Task: estimate the GGA-PBEsol result for the band of the skeletal bend at CH bonded to two C and Hf (mixed with the skeletal bend at Hf bonded to five C and three O; bend of CH bonded to two C and Hf; 2 modes per cell) at the reacting site after the step O-H* + (O)2Hf(C5H5)(NMe2)* → (O)3Hf(C5H5)* + HNMe2 (earlier: HfCp(NMe2)3 binds at O-H and loses NMe2 as HNMe2, then the grafted group loses NMe2 as HNMe2 to another O-H) on amorphous SiO2 surface with 4.1 OH groups per nm² (cell area 1.5 nm²) (remark: not checked against measurements; one small patch, and a learned potential made the glass; the product may have lower forms).
Answer: infrared intensity (per cell, field normal to the surface) 0.3 km/mol

Task: estimate the HSE06 result for C on the O site adjacent to Sn on the Hf site (CO–SnHf) in monoclinic hafnium(IV) oxide (charge -1, spin 1/2, on the O site with 4 Hf at a mean 2.20 Å, about C1 symmetry, nucleus: O with 3 Hf at 2.08 to 2.26 Å and 1 Sn at 2.34 Å, 2.71 Å from the atom with the most spin) (remark: this charge is never the stable one).
Answer: isotropic ¹⁷O hyperfine coupling a -14.1 MHz, axial ¹⁷O hyperfine coupling b (A∥ = a + 2b) -4.09 MHz, quadrupole coupling eQVzz/h of ¹⁷O -1.12 MHz, field-gradient asymmetry η 0.22, net spin on the atom (in its Voronoi cell) 0.025 electrons and net s spin on the atom (in its PAW sphere) 0.002 electrons

Task: estimate the r2SCAN on r2SCAN+rVV10 geometries result for a t-ZrO2 (112) slab in vacuum (P42/nmc, 8 cation layers) (Miller indices referred to a 3.6 × 3.6 × 5.2 Å cell, 3 H2O adsorbed per 37 Å² surface cell on each side) (remark: the same calculation in r2SCAN+rVV10 missed its lab check; the bare film is only metastable; it may have no barrier to the lower form; only metastable).
Answer: energy change from the bare film (per H2O taken up, negative if favorable) -1.476 eV

Task: estimate the HSE06 result for Be on the Ga site adjacent to Fe on the Ga site (BeGa–FeGa) in α-gallium mononitride (charge 0, spin 3, about C1 symmetry, nucleus: Fe with 4 N at 1.96 to 1.98 Å, part of the defect and with the most spin) (remark: transition-metal guests' couplings missed their lab check; a state with opposed spins is lower; not HSE06's ground state; the orbital term is left out, and may be large).
Answer: isotropic ⁵⁷Fe hyperfine coupling a -12.8 MHz and axial ⁵⁷Fe hyperfine coupling b (A∥ = a + 2b) -0.04 MHz

Q: What does r²SCAN give for an O atom (neighbours In at 2.09 Å (which has 4 O), In at 2.15 Å (5 O), In at 2.20 Å (4 O); 2.6 Å from the defect) at an O vacancy with one H 2.6 Å away (charge 0; as H on metal; the missing O was bonded to 3 In and 1 Zn; the metals nearest to the vacant site are In at 1.8 Å, Zn at 1.9 Å, In at 2.2 Å, In at 2.7 Å and In at 3.4 Å) in a-InZnO (In:Zn = 2:1) (remark: a learned potential made the glass; the structure isn't a minimum in HSE06; it may ionize in a larger cell; this form is never the stable one in HSE06)?
A: The net s spin on the atom (in its PAW sphere) is 0.004 electrons and the net p spin on the atom (in its PAW sphere) is 0.048 electrons.

Q: What does DD-PBE0 on HSE06 geometries give for Ge on the Y site adjacent to an O vacancy (GeY–VO) in cubic yttrium sesquioxide in Ia-3, #206 (charge -2, spin 1/2, on the Y site with 6 O at a mean 2.28 Å, about C1 symmetry, nucleus: O with 4 Y at 2.27 to 2.36 Å, 3.7 Å from the atom with the most spin)?
A: The isotropic ¹⁷O hyperfine coupling a is -8.32 MHz, the axial ¹⁷O hyperfine coupling b (A∥ = a + 2b) is -2.68 MHz, the quadrupole coupling eQVzz/h of ¹⁷O is 0.78 MHz and the net spin on the atom (in its Voronoi cell) is 0.034 electrons.

Task: estimate the HSE06 result for a Zn atom (bonded to 1 N at 1.93 Å and 3 O at 1.95 to 2.17 Å; bonded to the added N; 2.9 Å into the amorphous InGaZn4O7 from the interface) at an O vacancy with added N (charge 0; spin moment 1 μB; 2.2 Å into the amorphous InGaZn4O7 from the interface) in a stack of bilayer of a-Al2O3 on top of a-InGaZn4O7 (remark: one small model of the interface).
Answer: intrinsic-atomic-orbital (IAO) charge of Zn (ground state) 1.48 e

Task: estimate the DD-r2SCAN result for an As substitutional adjacent to a C substitutional (AsGe–CGe) in diamond-cubic germanium (total magnetic moment 1 μB for q = 0 and 0 μB for q = -1) (remark: the pair isn't bound at some charges; such barriers missed their lab check, and real ones can be far lower).
Answer: Marcus capture barrier (electron capture at charge 0) 0.00 eV and Marcus capture barrier (hole capture at charge -1) 0.43 eV

Q: What does rev-vdW-DF2//r2SCAN+rVV10 give for the etch step *NH2 + *NH → *N + NH3(g) (NH3 forming from NH2 and a neighbouring NH; once the site has reacted with 3 HBr) on bare AlN(10-10) (0.93 nm² cell) (remark: not checked against measurements; a better way to the gas may need less; the initial surface may have a lower form)?
A: The overall barrier (largest rise from any state to a later one, desorption included) is 4.07 eV.

Task: estimate the ωB97M-V/SMD//B3LYP-D4 with 12 explicit outer waters result for the aqueous species Hf(C2O4)2(OH)2(H2O)²⁻ (pentagonal bipyramidal, singlet, ligand bound by 4 carboxyl O; ligand, in any protonation state: oxalate).
Answer: total intrinsic atomic orbital charge on the outer waters -0.30 e

Q: What does r2SCAN+rVV10 give for the band of the torsion of CH3 bonded to three Mo (mixed with the rock of CH3 bonded to three Mo; one mode per cell) at the reacting site before the step Me* + H* → CH4 (earlier: CH4 dissociates at a bond to H) on clean Mo(110) surface (cell area 1.1 nm²) (remark: not checked against measurements)?
A: The infrared intensity (per cell, field normal to the surface) is 0.0 km/mol.

Q: What does HSE06 give for Ca on the Al site adjacent to an O vacancy (CaAl–VO) in alpha-aluminum(III) oxide (charge +2, spin 1/2, about C1 symmetry, nucleus: Al with 6 O at 1.84 to 2.02 Å, 2.02 Å from the atom with the most spin)?
A: The quadrupole coupling eQVzz/h of ²⁷Al is 3.16 MHz, the field-gradient asymmetry η is 0.86, the net spin on the atom (in its Voronoi cell) is -0.006 electrons, the net s spin on the atom (in its PAW sphere) is -0.001 electrons, the net p spin on the atom (in its PAW sphere) is -0.003 electrons and the net d spin on the atom (in its PAW sphere) is -0.002 electrons.

Q: What does r2SCAN+rVV10 with HSE06 band edges give for Pt in an interstitial position (Pt_i) in α-diarsenic tritelluride in C2/m, #12 (remark: a lower state may be missing; this method missed its lab check on levels)?
A: The zero phonon line (electron capture at charge +2) is 0.43 eV.

Task: estimate the r2SCAN+rVV10 on rescaled r2SCAN geometries result for Ar trapped at a vacancy of Ir in IrAl in Pm-3m (Ar next to 8 Al and 6 Ir, including the vacancy's formation, Ar taken from Ar gas, removed Ir referred to the pure element) (remark: not checked against measurements; the real crystal is probably full of vacancies, unlike this ideal one).
Answer: solution energy (without zero-point energy) 8.64 eV and solution energy (with zero-point energy from r2SCAN) 8.68 eV

Task: estimate the LDA on rescaled PBEsol geometries result for the solute element Mo at the (111)-oriented free surface of elemental rhodium in Fm-3m, #225 (hcp-site molybdenum adatoms on the 12.3 Å wide terraces of non-reconstructed vicinal (332), spaced 8.0 Å apart parallel to the close-packed B step with triangular microfacets).
Answer: magnetic moment of Mo 0.0 μB

Q: What does DD-PBE0 on HSE06 geometries give for an Au substitutional adjacent to vanadium in an interstitial position in elemental silicon-I (charge +2, spin 1, about C2v symmetry, nucleus: Si with 4 Si at 2.35 to 2.42 Å and 1 V at 2.77 Å, 2.77 Å from the atom with the most spin, mean of 4 alike)?
A: The net spin on the atom (in its Voronoi cell) is 0.053 electrons.

Task: estimate the r2SCAN+rVV10 result for Ti at the CSL interface of Mo(110) with two graphene layers (area per solute 1.12 nm², commensurate at 16:22 surface cells, twist angle of 6.2°, in-plane strains of -0.1% and -2.6% in the graphene) (remark: the same calculation in r2SCAN missed its lab check; an idealized interface, with no sites tried inside the graphene).
Answer: Rice-Wang change in the work of separation per solute atom (negative if embrittling) (solute on the graphene fracture surface) 4.93 eV and change in the work of separation per area (solute on the graphene fracture surface) 0.71 J/m²

Q: What does LAK on r2SCAN geometries give for an H atom (neighbours Zn at 1.67 Å (which has 3 O), In at 1.97 Å (6 O); nearest O at 2.64 and 2.68 Å) at interstitial H (charge -1; as H on metal; nearest metals Zn at 1.7 Å, In at 2.0 Å, Zn at 2.8 Å, In at 3.3 Å and Zn at 3.4 Å) in amorphous 1:1:4 indium-gallium-zinc oxide (remark: such values missed their lab check, which had only other elements; a learned potential made the glass; usually not the lowest form at this charge)?
A: The quadrupole coupling C_Q of ²H is 0.067 MHz and the field-gradient asymmetry η is 0.13.

Q: What does transition-state theory with Eckart tunneling on ωB97M-V//ωB97X-D3(BJ) give for the gas-phase abstraction Ru(CH3)Cp(CO)2 + CH3 → Ru(CH2)Cp(CO)2 + CH4 (remark: not checked against measurements)?
A: The log10 of the reaction probability per collision (100 °C, high-pressure limit) is -9.5, the log10 of the reaction probability per collision (200 °C, high-pressure limit) is -8.6, the log10 of the reaction probability per collision (300 °C, high-pressure limit) is -7.9 and the log10 of the reaction probability per collision (400 °C, high-pressure limit) is -7.3.

Task: estimate the result of a mean-field microkinetic model on rev-vdW-DF2 (worse than guessing on published processes) for the thermal MoSi2 ALD cycle Mo(C6H6)2/purge/SiH2I2/purge on Si-terminated hex-MoSi2(10-11) (doses: 10 Pa for 2 s then 100 Pa for 10 s, with 5 s purges) (remark: this model missed its lab check; the model has no sink for the precursor's carbon, so any that stays limits growth; some by-products' volatility is assumed; saturation is unsure, as dense layers rebuild the surface; no growth of MoSi2, with solid SiC favoured; that may be false, as this functional puts deposition too far uphill; not yet steady).
Answer: net Mo growth per cycle (300 °C) 0.010 atoms/nm² and net Si growth per cycle (300 °C) 0.020 atoms/nm²

Task: estimate the r2SCAN+rVV10 result for one Ir adatom on the Pt(111) surface biaxially compressed by 3%.
Answer: distance to the nearest Pt atom (at its lowest site) 2.47 Å, height above the clean surface's outermost atom (at its lowest site) 1.90 Å, Bader charge (at its lowest site) 0.15 e, magnitude of its Hirshfeld spin moment (at its lowest site) 1.32 μB and energy in the hcp hollow less that in the fcc hollow 0.139 eV

Task: estimate the harmonic transition-state theory on rev-vdW-DF2 result for the reaction Zr(C2H4)Cl3* → ZrCl3* + C2H4* on Al-terminated D023-ZrAl3(110) (remark: this method missed its lab check on barriers).
Answer: log10 of the forward rate constant in s⁻¹ (200 °C) 1.5, log10 of the forward rate constant in s⁻¹ (300 °C) 3.5, log10 of the forward rate constant in s⁻¹ (400 °C) 5.0 and log10 of the backward rate constant in s⁻¹ (300 °C, per site at unit coverages) 7.6

Q: What does r2SCAN+rVV10 give for the reaction Ni* + 2 F* + C2H6(g) → Ni vacancy + NiF(C2H5)(g) + HF(g) at a top Ni atom (originally bonded to 5 F) on NiF2 surface with (110) orientation (1.20 nm² surface cell) (remark: this method missed its lab check on which materials etch; another spin state is close in energy)?
A: The overall reaction energy per atom removed is 6.80 eV.

Task: estimate the r2SCAN+rVV10 result for a short-circuited capacitor of tetragonal P4mm PbTiO3(001) with O-terminated IrO2(110) electrodes (11 cation planes thick, ending in PbO, rutile IrO2 strained to fit the film, single domain, at the interface that the polarization points toward) (remark: not checked against measurements; an electrode reconstructed; an interface reacted).
Answer: distance from the film's outermost cations to the electrode's first plane 1.63 Å, buckling of the electrode's first plane 0.09 Å, Bader charge of the nearer half of the electrode -3.13 e/nm², mean Bader charge of the film's outermost O -1.14 e and greatest height of the film's O beyond its outermost cations -0.47 Å